Within SCAN, P on the O site (next to 2 Zr) in tetragonal barium zirconium tin oxide (Ba₂ZrSnO₆) (#123) (on 1 of 24 sublattice sites) is found to have a total magnetic moment per cell of 1 μ_B and a max. atomic spin moment m_s of 0.327 μ_B.

Within r2SCAN meta-GGA, Hg on the Ag site in rhombohedral Ag₂ClBr (#166) (on 1 of 14 sublattice sites) is found to have a total magnetic moment per cell of 0.926 μ_B and a max. atomic spin moment m_s of 0.283 μ_B.

Within HSE06 hybrid DFT, Sn on the Al site (site 2 of 2) in trigonal gallium aluminum nitride (Ga₂AlN₃) (#156) (doped with 25% tin) (remark: doubtful) is found to have a total magnetic moment per cell of 0.125 μ_B and a max. atomic spin moment m_s of 0.037 μ_B.

Within DFT (PBEsol), a neutral P vacancy defect (site 1 of 4) in monoclinic indium gallium phosphide (In₅Ga₂P₇) (#8) (28-atom simulation cell) (remark: doubtful: the moment doesn't fit the electron count, so bands are partly filled on this k-mesh) is found to have a total magnetic moment per cell of 0.860 μ_B and a max. atomic spin moment m_s of 0.107 μ_B.

Within DFT (PBEsol), a neutral In vacancy defect (site 3 of 4) in trigonal In₄Al₂As₃Sb₃ (#156) (36-atom simulation cell) (remark: doubtful) is found to have a total magnetic moment per cell of 0.339 μ_B and a max. atomic spin moment m_s of 0.051 μ_B.

Within PBE+D3(BJ), Pb on the In site (site 1 of 3) in trigonal In₃GaSe₃S (#156) (1 in every 12, with +3% equibiaxial strain parallel to (0001) in the ordered crystal's frame) (remark: doubtful: the moment doesn't fit the electron count, so bands are partly filled on this k-mesh) is found to have a total magnetic moment per cell of 0.667 μ_B and a max. atomic spin moment m_s of 0.102 μ_B.

Within DFT (PBEsol), a neutral Ge vacancy (site 3 of 6) in Ge3Si (P3m1) (32-atom cell) (remark: doubtful: the moment doesn't fit the electron count, so bands are partly filled on this k-mesh) is found to have a total magnetic moment per cell of 0.555 μ_B and a max. atomic spin moment m_s of 0.078 μ_B.

Within DFT (PBEsol), N on the O site (next to 1 Al, 1 La and 2 Y) in rhombohedral lanthanum yttrium aluminum oxide (LaY₂AlO₆) (#146) (doped with 16.7% nitrogen) is found to have a total magnetic moment per cell of 1 μ_B and a max. atomic spin moment m_s of 0.479 μ_B.

Within DFT (PBE), a neutral Cd-on-Na antisite in Na6CdCl8 (Fm-3m) (30-atom cell) (remark: doubtful: the moment doesn't fit the electron count, so bands are partly filled on this k-mesh) is found to have a total magnetic moment per cell of 0.890 μ_B and a max. atomic spin moment m_s of 0.313 μ_B.

Ga on the Si site in monoclinic CaSnSiO₅ (#15) (on 1 of 4 sublattice sites) was studied in RPBE, where its total magnetic moment per cell equals 1 μ_B and its max. atomic spin moment m_s equals 0.175 μ_B.

A neutral B vacancy defect in rhombohedral SrAl₂B₂O₇ (#155) (36-atom simulation cell) was studied in revTPSS, where its total magnetic moment per cell equals 3 μ_B and its max. atomic spin moment m_s equals 0.770 μ_B.

Ti substituting for Sc in ScAlO3 (R32) (1 in 8) was studied in r2SCAN meta-GGA, where its total magnetic moment per cell equals 1 μ_B and its max. atomic spin moment m_s equals 0.761 μ_B.

A neutral Sn vacancy in Sn3Ge3N8 (R-3m) (28-atom cell) was studied in DFT (PBEsol) (remark: doubtful), where its total magnetic moment per cell equals 3.999 μ_B.

Within DFT (PBE), Ga on the Si site in β-silicon nitride (doped with 16.7% gallium) (remark: doubtful) is found to have a total magnetic moment per cell of 0.268 μ_B and a max. atomic spin moment m_s of 0.045 μ_B.

A neutral Fe vacancy defect in filled skutterudite LaFe₄Sb₁₂ (34-atom simulation cell) was studied in DFT (PBEsol) (remark: doubtful), where its total magnetic moment per cell equals 0.001 μ_B and its max. atomic spin moment m_s equals 0.002 μ_B.

C on the N site (site 4 of 8) in monoclinic Ge₃Si₃N₈ (#9) (on 1 of 16 sublattice sites) was studied in PBE+D3(BJ) (remark: doubtful), where its total magnetic moment per cell equals 1 μ_B and its max. atomic spin moment m_s equals 0.870 μ_B.

Ga on the Al site (site 5 of 6) in orthorhombic Ti-Co-Al compound Ti₂CoAl₃ (#25) (doped with 8.33% gallium) was studied in AM05 (remark: doubtful: differences from other cells or methods may come from unequal k-meshes, smearings or other settings), where its total magnetic moment per cell equals 0.870 μ_B and its max. atomic spin moment m_s equals 0.343 μ_B.

Within r2SCAN meta-GGA, Ru substituting for Fe in Co2FeSi (Fm-3m) (1 in 8) is found to have a total magnetic moment per cell of 46.45 μ_B and a max. atomic spin moment m_s of 3.101 μ_B.

A neutral Te-on-Ge antisite in α-GeTe (R3m) (32-atom cell) was studied in DFT (PBE), where its total magnetic moment per cell equals 0.035 μ_B and its max. atomic spin moment m_s equals 0.011 μ_B.

Within DFT (PBEsol), a neutral In vacancy defect in rhombohedral indium aluminum oxide (InAlO₃) (#155) (40-atom simulation cell) is found to have a total magnetic moment per cell of 3 μ_B and a max. atomic spin moment m_s of 0.369 μ_B.

Within DFT (PBE), a neutral Cl vacancy defect (next to 6 K) in cubic cesium potassium chloride (CsK₃Cl₄) (#221) (32-atom simulation cell) is found to have a total magnetic moment per cell of 1 μ_B and a max. atomic spin moment m_s of 0.015 μ_B.

Within PBE+U, a neutral H interstitial in tetragonal BaTiO3 (P4mm) (40-atom cell) is found to have a total magnetic moment per cell of 1 μ_B and a max. atomic spin moment m_s of 0.392 μ_B.

Cd on the Al site in trigonal GaAlPSb (#156) (doped with 11.1% cadmium) was studied in DFT-LDA (remark: doubtful), where its total magnetic moment per cell equals 0.000 μ_B and its max. atomic spin moment m_s equals 0.000 μ_B.

Within DFT (PBEsol), a neutral Si vacancy defect (site 2 of 2) in orthorhombic GeSi₃O₈ (#65) (24-atom simulation cell) (remark: doubtful: the moment doesn't fit the electron count, so bands are partly filled on this k-mesh) is found to have a total magnetic moment per cell of 3.656 μ_B and a max. atomic spin moment m_s of 0.324 μ_B.